{"compound": "BeCaBaSb2", "space_group": "Cmc21", "system": "-1.6% biaxial strain in the (100) plane", "method": "DFT (r2SCAN)", "softest optical mode frequency at q = 0 (negative if unstable) [cm^-1]": 55.14}
{"compound": "BaAu2Sn2", "space_group": "I4/mmm", "system": "on the lattice of BaAu2Ga2", "method": "DFT-PBEsol", "softest optical mode frequency at q = 0 (negative if unstable) [cm^-1]": 49.06}
{"compound": "V2Co", "space_group": "I4/mcm", "system": "on the lattice of Ta2Co", "method": "HSE03", "softest optical mode frequency at q = 0 (negative if unstable) [cm^-1]": -122.0}
{"compound": "WY6O12", "space_group": "R-3", "system": "+3% biaxial strain in the (11-20) plane", "method": "DFT (r2SCAN)", "softest optical mode frequency at q = 0 (negative if unstable) [cm^-1]": 98.87, "⟨ε∞⟩": 4.173, "n_avg (long-wavelength limit, mean over directions)": 2.043}
{"compound": "NbHf2N3", "space_group": "Immm", "method": "DFT-PBEsol", "softest optical mode frequency at q = 0 (negative if unstable) [cm^-1]": 110.6}
{"compound": "rock-salt CdO", "system": "+0.8% biaxial strain in the (001) plane", "method": "hybrid DFT (HSE06)", "softest optical mode frequency at q = 0 (negative if unstable) [cm^-1]": 225.9}
{"compound": "NiAlGe", "space_group": "F-43m", "system": "+1.6% uniaxial strain along [110]", "method": "rev-vdW-DF2", "softest optical mode frequency at q = 0 (negative if unstable) [cm^-1]": 186.9}
{"compound": "SnIn2CaO6", "space_group": "R3", "system": "+1.5% biaxial strain in the (10-10) plane", "method": "DFT-PBEsol", "softest optical mode frequency at q = 0 (negative if unstable) [cm^-1]": 126.8, "⟨ε∞⟩": 4.600, "n_avg (long-wavelength limit, mean over directions)": 2.145}
{"compound": "MoN2", "space_group": "P63/mmc", "system": "at 15 GPa", "method": "DFT (r2SCAN)", "softest optical mode frequency at q = 0 (negative if unstable) [cm^-1]": 160.2, "directionally averaged lattice thermal conductivity κL at 300 K [W/(m K)]": 155.7, "basal-plane (⊥ c) lattice thermal conductivity at T = 300 K [W/(m K)]": 147.8, "c-axis lattice thermal conductivity at 300 K [W/(m K)]": 171.4, "orientation-averaged phonon thermal conductivity at 300 K for isotopically pure material [W/(m K)]": 230.9}
{"compound": "In3GaAlN5", "space_group": "R3m", "system": "-3% biaxial strain in the (10-10) plane", "method": "DFT-PBEsol", "softest optical mode frequency at q = 0 (negative if unstable) [cm^-1]": 50.43}
{"compound": "MoCs2OF5", "space_group": "I4mm", "system": "-3.6% biaxial strain in the (001) plane", "method": "DFT (r2SCAN)", "softest optical mode frequency at q = 0 (negative if unstable) [cm^-1]": 58.79}
{"compound": "Rh4Zn3Al", "space_group": "I4/mmm", "method": "DFT (r2SCAN)", "softest optical mode frequency at q = 0 (negative if unstable) [cm^-1]": 132.3}